Pd₂Sc₃Si₃ (space group Cmcm, #63) by DFT-r2SCAN -> Fermi-level DOS projected onto Sc 3d orbitals (per eV per Sc atom) 0.59, Fermi-level DOS projected onto Pd 4d orbitals (per eV per Pd atom) 0.17, Fermi-level DOS projected onto Si 3p orbitals (per eV per Si atom) 0.22